DFT results

With r2SCAN meta-GGA, we obtain for a Ga atom (bonded to 4 O; 3.87 Å from the defect) at interstitial H (charge +1; as a hydroxyl; nearest metals Ga at 2.5 Å, In at 2.6 Å, In at 2.8 Å, Zn at 2.8 Å and Ga at 2.8 Å) in amorphous InGaZnO4 (remark: such values missed their lab check; a learned potential made the glass) a quadrupole coupling C_Q of ⁷¹Ga of -13.4 MHz and a field-gradient asymmetry η of 0.61.